MoW7 in P4/mmm
functional: PBEsol+DMFT
largest lasting moment of a d shell in the paramagnet: 0.000 μB
largest instantaneous moment of a d shell: 1.712 μB
mass enhancement of the quasiparticles: 1.012

La4NiPdN4 in Cmmm, +2.4% biaxial strain in the (001) plane
functional: PBEsol+DMFT
largest lasting moment of a d shell in the paramagnet: 0.000 μB
largest instantaneous moment of a d shell: 0.767 μB
mass enhancement of the quasiparticles: 1.010

zinc-blende MnTe
functional: PBEsol+DMFT
largest lasting moment of a d shell in the paramagnet: 4.248 μB
largest instantaneous moment of a d shell: 4.306 μB

H2V2O5 in C2/m, -2.4% biaxial strain in the (001) plane
functional: PBEsol+DMFT
largest lasting moment of a d shell in the paramagnet: 0.629 μB
largest instantaneous moment of a d shell: 1.587 μB
mass enhancement of the quasiparticles: 1.877

rubidium niobium iodide (Rb2NbI6) in Fm-3m, No. 225
functional: PBEsol+DMFT
largest lasting moment of a d shell in the paramagnet: 0.970 μB
largest instantaneous moment of a d shell: 1.753 μB
mass enhancement of the quasiparticles: 2.120

PdO2F2 in P-1
functional: PBEsol+DMFT
largest lasting moment of a d shell in the paramagnet: 0.000 μB
largest instantaneous moment of a d shell: 1.157 μB

technetium palladium oxide (TcPdO4) in P21/c, No. 14
functional: PBEsol+DMFT
largest lasting moment of a d shell in the paramagnet: 0.603 μB
largest instantaneous moment of a d shell: 1.808 μB
mass enhancement of the quasiparticles: 1.544

intermetallic MnPtCo3Ni3 in Amm2, No. 38
functional: PBEsol+DMFT
largest lasting moment of a d shell in the paramagnet: 3.300 μB
largest instantaneous moment of a d shell: 3.521 μB

intermetallic MnCoPd2Ni2 in P2/m, No. 10
functional: PBEsol+DMFT
largest lasting moment of a d shell in the paramagnet: 3.625 μB
largest instantaneous moment of a d shell: 3.769 μB

intermetallic CoPtRh3Al3 in P4mm, No. 99
functional: PBEsol+DMFT
largest lasting moment of a d shell in the paramagnet: 0.190 μB
largest instantaneous moment of a d shell: 1.327 μB
mass enhancement of the quasiparticles: 1.190

intermetallic Mn3CoGa4 in P4/mmm, No. 123
functional: PBEsol+DMFT
largest lasting moment of a d shell in the paramagnet: 2.620 μB
largest instantaneous moment of a d shell: 3.019 μB

Zr2Mo2CrC5 in R3m
functional: PBEsol+DMFT
largest lasting moment of a d shell in the paramagnet: 1.529 μB
largest instantaneous moment of a d shell: 2.350 μB

WVSi3C5 in P3m1, No. 156
functional: PBEsol+DMFT
largest lasting moment of a d shell in the paramagnet: 0.135 μB
largest instantaneous moment of a d shell: 1.690 μB
mass enhancement of the quasiparticles: 1.088

Cr3Al4 in I4/mmm, -2.4% biaxial strain in the (001) plane
functional: PBEsol+DMFT
largest lasting moment of a d shell in the paramagnet: 1.839 μB
largest instantaneous moment of a d shell: 2.575 μB

chromium zinc carbide (Cr2ZnC) in R-3m, No. 166
functional: PBEsol+DMFT
largest lasting moment of a d shell in the paramagnet: 0.432 μB
largest instantaneous moment of a d shell: 1.976 μB
mass enhancement of the quasiparticles: 1.410

cadmium lanthanum manganese oxide (CdLa2MnO6) in R3, No. 146, R3 order with 43% unlike pairs
functional: PBEsol+DMFT
largest lasting moment of a d shell in the paramagnet: 2.976 μB
largest instantaneous moment of a d shell: 3.175 μB

chromium nickel nitride (Cr3NiN) in P-4m2, No. 115
functional: PBEsol+DMFT
largest lasting moment of a d shell in the paramagnet: 0.619 μB
largest instantaneous moment of a d shell: 2.124 μB
mass enhancement of the quasiparticles: 1.659

intermetallic MnCr in P4/nmm, No. 129
functional: PBEsol+DMFT
largest lasting moment of a d shell in the paramagnet: 0.513 μB
largest instantaneous moment of a d shell: 2.042 μB
mass enhancement of the quasiparticles: 1.494

intermetallic Fe9Co2Ni in P4/mmm, No. 123
functional: PBEsol+DMFT
largest lasting moment of a d shell in the paramagnet: 2.181 μB
largest instantaneous moment of a d shell: 2.550 μB

Ti2SnSe6 in P-31m, at 2 GPa
functional: PBEsol+DMFT
largest lasting moment of a d shell in the paramagnet: 0.000 μB
largest instantaneous moment of a d shell: 1.454 μB
mass enhancement of the quasiparticles: 1.066

Fe2WCSn in P4/mmm, No. 123, +2% biaxial strain in the (001) plane, other dimensions held
functional: PBEsol+DMFT
largest lasting moment of a d shell in the paramagnet: 1.513 μB
largest instantaneous moment of a d shell: 2.146 μB
mass enhancement of the quasiparticles: 4.171

molybdenum copper sulfide (MoCu3S4) in P-43m, No. 215
functional: PBEsol+DMFT
largest lasting moment of a d shell in the paramagnet: 0.669 μB
largest instantaneous moment of a d shell: 1.808 μB
mass enhancement of the quasiparticles: 1.409

intermetallic VCo2Ga in Fm-3m, No. 225
functional: PBEsol+DMFT
largest lasting moment of a d shell in the paramagnet: 0.559 μB
largest instantaneous moment of a d shell: 1.824 μB
mass enhancement of the quasiparticles: 1.969

Fe2Ni3Pd4 in C2/m
functional: PBEsol+DMFT
largest lasting moment of a d shell in the paramagnet: 2.813 μB
largest instantaneous moment of a d shell: 2.953 μB